Calculated properties

Calculations on the reaction Mg(tfac)2* + 2 H* (on O) → Mg vacancy holding 2 H + Mg(tfac)2(g) (tfac = trifluoroacetylacetonate) at a top Mg atom (originally bonded to 5 O) on pristine MgO(100) surface (1.41 nm² cell) with RPBE//r2SCAN+rVV10 (remark: not checked against measurements; a state may be metastable; crowded by its periodic images) yield an E_des of the etch product of 0.20 eV.

With GGA-PBEsol, we obtain for antipolar o-ZrO2 (Pbca) with 12.5% of cation sites occupied by Lu and 12.5% by Nb (stress-free, one quasi-random Zr24Lu4Nb4O64 cell) (remark: not checked against measurements) an energy relative to the polar orthorhombic Pca2_1 phase of -10.3 meV per formula unit.